First-principles data

DFT-PBE run on ordered CdSe0.25Te0.75 (P3m1, No. 156), +1% biaxial strain in the (0001) plane finished: mh* (harmonic average over directions) = 0.123 m₀, strain energy = 1.417 meV per atom, direction-averaged in-plane stress σip (positive for tension) = 0.638 GPa
DFT-PBE run on La3ScO6 (Cm, No. 8) finished: mh* (harmonic average over directions) = 2.058 m₀
DFT-PBEsol run on InGaAlSb3 (Pmm2, No. 25) (remark: doubtful: the gap is so narrow that the bands may be inverted) finished: mh* (harmonic average over directions) = 0.050 m₀
DFT (LDA) run on CaPbSn2O6 (Pmm2, No. 25), at 2.5 GPa (remark: doubtful) finished: mh* (harmonic average over directions) = 1.780 m₀
RPBE+D3 run on Li3PS4 (I-42m), -2% uniaxial strain along [110] (remark: doubtful) finished: mh* (harmonic average over directions) = 1.412 m₀
rev-vdW-DF2 run on orthorhombic SiSe2 (Ibam) finished: mh* (harmonic average over directions) = 1.216 m₀
DFT-PBEsol run on YScTa2O8 (P2, No. 3), +1.5% biaxial strain in the (001) plane, other dimensions held (remark: doubtful) finished: mh* (harmonic average over directions) = 2.422 m₀
DFT-PBE run on ordered AlSe0.5S0.5, sheet, -1% biaxial strain in its plane finished: mh* (harmonic average over directions) = 2.568 m₀, strain energy = 1.911 meV per atom, mean in-plane 2D stress (positive = tensile) = -1.017 N/m